Calculated properties

compound, case, method, zero-point correction to the activation barrier (from the adsorbed state) [eV], zero-point correction to the transition-state energy (relative to the separated reactants) [eV], zero-point correction to the adsorption energy before reaction [eV], zero-point correction to the reaction energy (from the separated reactants to the product) [eV]
"Si(100)-(2×1), with one H on each dimer atom", "etch step (*Si)2(*SiH)SnF + HF(g) → (*Si)2SnF2 + *SiH2 (HF breaking the Sn-Si dimer bond; Sn in place of the reacting Si atom), 1.18 nm² cell", r2SCAN+rVV10, -0.13, -0.05, 0.08, 0.01